formula & theory & result \\
\hline
Te–Ga in 1.9 µm of silicon, doped to 2e14 cm⁻³ & VASP (PBE, one k-point) & first trap level above E$_{v}$ 0.836 eV; last level's depth below the conduction band minimum 0.318 eV; log10 of the current density in the dark -19.6 A/cm² \\
2 µm thick silicon with 1.2 × 10¹⁵ cm⁻³ background doping and Se–Ga centers & PBE plus HSE06's difference at one k-point, with HSE06 band edges & first trap level above E$_{v}$ 0.905 eV; last level's depth below the conduction band minimum 0.249 eV \\
Te in a 1.9 µm thick Si layer doped at 1 × 10¹⁶ cm⁻³ & VASP (PBE, full mesh) & first trap level above E$_{v}$ 0.518 eV; last level's depth below the conduction band minimum 0.352 eV; log10 of the current density in the dark -17.3 A/cm² \\
Te–In in 2 µm of silicon, doped to 1.2e15 cm⁻³ & VASP (PBE, full mesh) & first trap level above E$_{v}$ 0.867 eV; last level's depth below the conduction band minimum 0.287 eV; log10 of the current density in the dark -20.3 A/cm² \\
3 µm thick silicon with 1.2 × 10¹⁵ cm⁻³ background doping and Te–Al centers & VASP (PBE, full mesh) & first trap level above E$_{v}$ 0.866 eV; last level's depth below the conduction band minimum 0.288 eV; log10 of the current density in the dark -19.9 A/cm² \\
S–Al in 2 µm of silicon, doped to 1.2e15 cm⁻³ & VASP (PBE, full mesh) & first trap level above E$_{v}$ 0.752 eV; last level's depth below the conduction band minimum 0.402 eV; log10 of the current density in the dark -17.6 A/cm² \\